Calculated properties

- ordered ScAgAl0.25In0.75 (space group Imm2, #44): LDA (remark: doubtful: it includes the strain energy of another functional's geometry) mixing enthalpy with respect to P-6m2 ScAgIn and P-6m2 ScAgAl 2.057 meV per atom